Computed values

When Ta2CrMn2Fe (C2/m) is calculated with r2SCAN (remark: doubtful), the calculated VBM–CBM gap is 0.0 eV.